We ran r2SCAN on Cs3KAg2As2 (space group Pm) and found that its V/N is 35 Å³/atom.
We ran SevenNet-0 (machine-learned potential) on rhombohedral Ca2LaAg2Al7 (space group R-3m, #166) and found that its V/N is 21 Å³/atom.